Calculated properties

1. anatase TiO2 with 2 La for Ti and 1 W for Ti in 16 formula units, lowest arrangement found, stress-free, space group P1, the ideal anatase cell's axes a ≤ b: LDA (remark: not checked against measurements; the cell is polar, so this may be a frozen ferroelectric's response; includes local shifts around the defects) ionic polarisation (point-charge model, formal valences) 4.0 μC/cm²